RuO2 (ruthenium oxide) (space group Pa-3), Au replacing Ru (Au_Ru), 1 in every 16 substituted | PBEsol | substitution energy: 3.36 eV
Hf5Sb4 (space group I4/m) | PET-MAD-S 1.6 (machine-learned potential) | volume: 25.5 Å³/atom
Fe5Pt6Ni (space group Cmmm), neutral vacant Fe site (Va_Fe) (site 2 of 3), 36-atom cell, μi = μi(pure element) | HSE06 (remark: doubtful: it includes the strain energy of another functional's geometry) | formation energy: 1.49 eV
Sc6Pd5In (space group C2/m), neutral vacant Pd site (Va_Pd) (site 3 of 3), 24-atom supercell | TM | density of states within about 0.4 eV of the Fermi level: 0.746 states/eV per atom
BaHfSe3 (space group Cmcm), (001)-oriented surface, 10.4 Å thick film | PBEsol | ionization energy: 4.78 eV
LaRhIn (space group P-62m) | r2SCAN+D3(BJ) | volume: 22.8 Å³/atom
Sr4Bi2Sb (space group I-42d), neutral interstitial Sr (Sr_i), 28-atom supercell | TM | density of states within about 0.4 eV of the Fermi level: 0.543 states/eV per atom
In2SSe2 (space group C2/m) | r2SCAN+D3(BJ) | formation energy: -0.69 eV/atom